According to r²SCAN+rVV10, Ti on Te's site in free-standing monolayer 2H-MoTe2 (remark: the same atoms are lower as another defect; such values missed their lab check) has an acceptor ionization energy (0/-1) of 1.20 eV, an E_c − ε(0/-1) of -0.02 eV and an ε(0/-1) vs. vacuum of -3.88 eV.

At the DD-RSH-CAM level, Ni on Hf's site in monoclinic HfO2 (space group P21/c) (remark: less sure for a partly filled d or f shell; a charge may not be stable; the carriers may be the host's own; this method missed its lab check) shows an ε(+1/0) − E_v of 1.78 eV and a donor ionization energy (+1/0) of 5.01 eV.

At the DFT-HSE06 level, Hf on Si's site in β-Si3N4 (space group P63/m) (net spin 0 μB at charge 0 and 1 μB at charge -1) shows an acceptor ionization energy (0/-1) of 4.72 eV and an E_c − ε(0/-1) of 1.04 eV.

According to DFT-HSE06, the Ni_{i} defect in t-zirconium oxide (remark: a lower state may be missing; less sure for a partly filled d or f shell; the host's gap may be too narrow; this method missed its lab check) has an ε(+2/+1) − E_v of 3.66 eV, an E_c − ε(+2/+1) of 2.08 eV, an ε(+1/0) − E_v of 4.90 eV and a donor ionization energy (+1/0) of 0.83 eV.

According to G0W0@r²SCAN + r²SCAN relaxation energies, the S_{F} defect in fluorite calcium difluoride (remark: an unsure finite-size correction; a charge may not be stable; the host's gap may be too narrow; not converged with the cell's size; not checked against measurements) has an ε(+3/+2) − E_v of 3.77 eV.

At the r²SCAN with HSE06 band edges level, interstitial Mn in 4H-SiC (space group P63mc) (remark: a lower state may be missing; less sure for a partly filled d or f shell; a charge may not be stable; the host's gap may be too narrow) shows an ε(+1/0) − E_v of 2.49 eV, a donor ionization energy (+1/0) of 0.65 eV, an acceptor ionization energy (0/-1) of 2.59 eV and an E_c − ε(0/-1) of 0.54 eV.

At the dielectric-dependent range-separated hybrid r²SCAN level, freestanding monolayer 2H-MoS2 with CH2 at the S site (remark: a charge is only barely stable; such values missed their lab check) shows an acceptor ionization energy (0/-1) of 2.75 eV, an E_c − ε(0/-1) of 0.01 eV and an ε(0/-1) vs. vacuum of -3.91 eV.

According to DFT-HSE06, the Os_{Al} defect in wurtzite aluminium nitride (space group P6_3mc) (most stable geometry for each charge state) (remark: not checked against measurements) has an ε(+1/0) − E_v of 3.20 eV, a rate of change with pressure of E_T − E_V for the (+1/0) level of 5 meV/GPa and a pressure dependence of the (+1/0) level depth below E_C, d(E_C − E_T)/dP of 39 meV/GPa.

According to DFT-HSE06, the Mo_{i} defect in corundum-type gallia (remark: a lower state may be missing; less sure for a partly filled d or f shell; the host's gap may be too narrow; the guest may have taken a host atom's site; this method missed its lab check) has an ε(+5/+4) − E_v of 1.80 eV, an E_c − ε(+5/+4) of 2.83 eV, an ε(+4/+3) − E_v of 2.64 eV, an E_c − ε(+4/+3) of 2.00 eV, an ε(+3/+2) − E_v of 3.56 eV and an E_c − ε(+3/+2) of 1.08 eV.

According to rev-vdW-DF2, Si substitutional at the S site of freestanding single-layer 2H-WS2 (remark: such values missed their lab check) has an ε(-1/-2) − E_v of 2.26 eV, an E_c − ε(-1/-2) of -0.40 eV and an ε(-1/-2) vs. vacuum of -3.66 eV.

According to DFT-HSE06, the Rh_{i} defect in wurtzite gallium mononitride (most stable geometry for each charge state) (remark: not checked against measurements) has an acceptor ionization energy (0/-1) of 2.57 eV, a rate of change with pressure of E_T − E_V for the (0/-1) level of 10 meV/GPa and a pressure dependence of the (0/-1) level depth below E_C, d(E_C − E_T)/dP of 28 meV/GPa.

According to r²SCAN+rVV10 + SOC, interstitial tungsten embedded within a suspended 2H-phase WSe2 monolayer subjected to 2% equibiaxial tension (remark: the same atoms are lower as another defect; such values missed their lab check) has an ε(+1/0) − E_v of 0.12 eV, a donor ionization energy (+1/0) of 1.04 eV, an ε(+1/0) vs. vacuum of -5.04 eV, an acceptor ionization energy (0/-1) of 1.30 eV, an E_c − ε(0/-1) of -0.13 eV and an ε(0/-1) vs. vacuum of -3.87 eV.